DFT results

Formula; System; Functional; Remark; Base-10 logarithm of the reverse rate coefficient in s⁻¹ at 250 °C
bare (110) face of tungsten; "reaction Zr(NMe2)4 → C8H23N4Zr* + H* (by C-H scission; Zr(NMe2)4 = tetrakis(dimethylamido)zirconium) at a full inhibitor layer of acetylacetone (enol) (bound by Hacac → C5H7O2* + ½ H2; 2.7 per nm²), 1.48 nm² cell, gas at 10 Pa"; transition-state theory on r2SCAN+rVV10; "not checked against measurements; a product has no bond to the surface, and might desorb; an unconfirmed saddle; with estimated vibrations"; 4.1